- Al2In3N2Sb3 (#160): MACE-MPA-0 (machine-learned potential) elastic constant C44 17.95 GPa, Poisson's ratio (Hill average) 0.371, longitudinal speed of sound in a polycrystal 3.829 km/s, transverse speed of sound in a polycrystal 1.736 km/s, elastic Debye temperature 199.7 K
- ZnHg2SeTe2 (#156), at 6 gigapascals: Stillinger-Weber (force field) volume 26.7 Å³ per atom
- Ni7Mo (#187), +0.5% biaxial strain parallel to (0001): HSE calculated band gap 0.00 eV
- Cu2SiTe4 (#121): r²SCAN density 5.704 g/cm³, mean distance to the nearest neighbour 2.535 Å, lattice constant a 5.925 Å, lattice constant c 11.04 Å, mean distance from the Te site to its 3 nearest neighbours 2.537 Å
- ZrNa2SeO6 (#148), (0001) plane strained biaxially by +2%, remaining dimensions unchanged: HSE06+BSE binding energy of the lowest direct exciton 0.498 eV, refractive index at 589 nm with excitons 2.061
- BiCaSeS (#160): GGA-PBEsol density of states within about 0.2 eV of the Fermi level 0.563 states/eV per atom, mean Fermi velocity 4.208 10⁵ m/s
- GeSi10C5 (#156), at 8 gigapascals: GGA-PBEsol volume 12.0 Å³ per atom
- MgPbSeTe (#10): PET-MAD-S 1.6 (machine-learned potential) volume 27.9 Å³ per atom
- cadmium diphosphide (CdP2) (#33): HSE longest distance from P to its first shell of neighbours 2.200 Å
- B2Al3NP4 (#160): PET-MAD-S 1.6 (machine-learned potential) volume 14.6 Å³ per atom
- GaAuSc (#189): r²SCAN formation energy -0.81 eV per atom
- Sn4PbO9 (#5): HSE calculated band gap 3.70 eV